Compound; Space group; System; Method; Remark; Result
Hf(NMe2)4 adsorbed on hydroxylated monoclinic ZrO2(001), with 7.5 bridging OH per nm²; -; 0.93 intact molecules per nm²; r2SCAN+rVV10; at best metastable, as a reacted form is lower in r2SCAN+rVV10; "energy cost of deforming the surface to its adsorbed geometry 1.61 eV; adsorbate strain energy (distortion/interaction analysis) 2.70 eV; interaction energy of the deformed adsorbate and surface -6.57 eV; ΔEc,nl on adsorption (nonlocal dispersion term) -1.20 eV"
Ga-Zn-O in the amorphous phase (Ga:Zn at. ratio 1:5); -; "Zn atom (bonded to 4 O; to 3 O without the defect; 2.53 Å from the defect) at interstitial H (charge -1; as a hydroxyl; nearest metals Zn at 2.4 Å, Zn at 2.5 Å, Zn at 2.5 Å, Zn at 2.6 Å and Ga at 2.8 Å)"; r2SCAN; "such values missed their lab check; a learned potential made the glass; metals trap two of the electrons, and in HSE06 such forms are almost never as stable as charge +1; includes a lasting rearrangement of the glass"; "C_Q(⁶⁷Zn) 24.9 MHz; EFG tensor asymmetry 0.53"
hydroxylated α-cristobalite SiO₂(101) (single silanols, 4.9 OH/nm²); -; "reaction Mg-O-H* + Ti(OMe)4 → Mg-O-Ti(OMe)3* + MeOH (next cycle's ligand exchange; following O-H* + MgCp2 → O-Mg(C5H5)* + CpH and then O-Mg(C5H5)* + H2O → O-Mg(OH)* + CpH; the grafted Mg is bonded to two O and one OH of the surface), computational cell spanning 1.63 nm^2"; rev-vdW-DF2//r2SCAN+rVV10; "not checked against measurements; the starting surface has a lower form"; "pre-reaction adsorption energy (negative = energetically favorable) -1.87 eV; reaction energy with reactants and products at infinite separation -0.74 eV; net energy change for adsorption plus surface reaction, starting from separated reactants and excluding product desorption -1.54 eV; desorption energy of the gas-phase product 0.79 eV"
the reaction MoO2Br2* + SiH3* → MoO2Br* + SiH3Br* on Si-terminated Mo5Si3(110); -; -; r2SCAN+rVV10//rev-vdW-DF2; "the same calculation in rev-vdW-DF2 missed its lab check; a much lower path may exist; further bonds break past the saddle"; Ea relative to separately adsorbed reactants 2.34 eV
amorphous In-Zn oxide (In:Zn = 1:2); -; "Zn atom (bonded to 4 O; 2.50 Å from the defect) at interstitial H (charge -1; as H on metal; nearest metals Zn at 1.6 Å, Zn at 1.8 Å, Zn at 2.5 Å, In at 2.9 Å and Zn at 3.3 Å)"; r2SCAN; "such values missed their lab check; a learned potential made the glass; usually not the lowest form at this charge"; "C_Q(⁶⁷Zn) 22.6 MHz; EFG tensor asymmetry 0.79"
initially bare monoclinic WO3(001), after replacing 1.8 O per nm² by S; -; 1.08 nm² cell; RPBE//r2SCAN+rVV10; -; vacuum level shift relative to the unmodified surface, referenced to the electrostatic potential deep in the slab -0.37 eV
germanium (100) surface in the 2×1 reconstruction with one chlorine atom at each end of every dimer; -; etch step (*Ge)2(*GeCl)GeCl + HF(g) → (*Ge)2GeClF + *GeHCl (HF breaking the Ge-Ge dimer bond), lateral cell size: 1.28 nm²; HSE06-D3(BJ)//r2SCAN+rVV10 with a ωB97M-V cluster correction; not checked against measurements; energy of adsorption before reaction (negative = favourable) -0.27 eV
Ge dangling bond (backed by two Si and one Ge) with B in place of the Ge near the interface of SiO2 on relaxed Si0.25Ge0.75(001); -; depth in Si₀.₂₅Ge₀.₇₅ = 1.4 Å, relative to interface 1; HISS; "one site in one model; the same calculation in HSE06 missed its lab check"; trap energy ET − EV for the 0/-1 transition, with respect to the Si₀.₂₅Ge₀.₇₅ valence band 0.91 eV
step MoCl₄* + H* → MoCl₃* + HCl* on tetragonal MoSi₂(110) terminated by Mo/Si; -; -; rev-vdW-DF2; this method puts whole depositions too far uphill; reaction energy at infinite separation of the adsorbed species 1.56 eV
zinc-blende ZnSe; F4̄3m, cubic; In–N complex (In(Zn)–N(Se)), charge 0, C3v symmetry, local vibrational mode: the highest of 2, mainly a stretch of In-N; r2SCAN; -; "ω_harm 544 cm⁻¹; harmonic vibrational frequency (64-site supercell, single k-point) 541 cm⁻¹; ν̃_harm (¹⁴N → ¹⁵N at the defect's N) 527 cm⁻¹"
diamond cubic Si; Fd-3m; Bi on Si's site next to interstitial N, charge +1, spin 1/2, about Cs symmetry, nucleus: N with 3 Si at 1.73 to 1.76 Å, part of the defect, 1.73 Å from the atom with the most spin; PBEsol on HSE06 geometries; "sensitive to the k-mesh; rough, as it's sensitive to the k-mesh"; "¹⁴N Fermi contact hyperfine constant 5.28 MHz; ¹⁴N dipolar HFCC A_dip (A∥ = A_iso + 2A_dip) 0.71 MHz"
pseudomorphic Si₀.₇₅Ge₀.₂₅/Si(001); -; "Si atom (bonded to 3 Si at 2.35 to 2.40 Å; 2.1 Å from the defect's centre; 7.6 Å into the Si from the other interface) at a Si vacancy (charge -1; spin moment 1 μB; 7.5 Å into the Si from the interface) in a stack"; PBEsol ΔSCF on HSE06 geometries; "atoms' shifts narrowly missed their lab check; one small model of the interface; the mean of any spin-split line; includes a move of the unpaired electrons, which photoemission may not show; the frozen core made Si's shifts 12% too large in test molecules; includes this model's interface dipole"; ΔEB(Si 2p) with respect to the mean EB inside the Si₀.₇₅Ge₀.₂₅ without the defect -0.83 eV
*CCCH₂O → *CCCHO + *H over Ir(100); -; -; r2SCAN+rVV10//rev-vdW-DF2; not checked against measurements; reaction energy at infinite separation of the adsorbed species -0.47 eV
a free-standing (001) film of 6 cation layers cut from monoclinic (P21/c) HfO2; -; 2×1 cell, bare, doped with 2 Dy for Hf and 1 O vacancy per 53 Å² cell, dopants in the outermost cation layer; LDA on r2SCAN+rVV10 geometries; not checked against measurements; "energy of solution per Dy ion, bixbyite Dy₂O₃ taken up, monoclinic HfO₂ given off -0.479 eV per Dy; vacuum-level step change ΔΔE_vac (doped minus undoped, dopant side minus opposite side) -0.63 eV"
HZO; Pc, monoclinic; Al–Ti complex (Al(Hf)–Ti(Hf)), polar orthorhombic phase, Hf and Zr in alternate (001) planes, charge 0, spin 1/2, about C1 symmetry, nucleus: O with 1 Al at 2.02 Å, 1 Hf at 2.05 Å, 1 Zr at 2.19 Å and 1 O at 2.26 Å, 2.26 Å from the atom with the most spin; r2SCAN on HSE06 geometries; a lower, rearranged state exists; "CQ(¹⁷O) -2.93 MHz; Voronoi atomic spin population ρ 0.249 electrons"
Ga vacancy point defect near the junction of InP(001) and In₀.₅Ga₀.₅As lattice-coherent with it in the plane; -; 2.3 Å into the In₀.₅Ga₀.₅As from interface 1, site bonded to 4 As; HSE06; "one site in one model; the defect moves or rebonds away from this site"; "net spin moment, q = +2 1 μB; nearest As–As spacing across the vacancy for q = +2 2.46 Å; largest local magnetic moment by Hirshfeld analysis, on In, charge state +2 0.22 μB"